Calculated properties

DFT (PBEsol) predicts that NpPd₂Si₂ (I4/mmm, No. 139) (remark: not the ground state) has a density of 10.18 g/cm³, a mean distance to the nearest neighbour of 2.516 Å, a lattice constant a of 4.015 Å, a lattice constant c of 10.24 Å and a mean distance from the Pd site to its 4 nearest neighbours of 2.452 Å.

r2SCAN meta-GGA gives Sc3Rh2Pt (P4/mmm) (-2% biaxial strain in the (001) plane) (remark: doubtful: the k-mesh, or the interpolation on it, may be too coarse) a density of states within about 0.2 eV of the Fermi level of 0.373 states/eV per atom, an energy relative to the unstrained cell of 11.21 meV/atom and a mean in-plane stress, positive in tension of -4.989 GPa.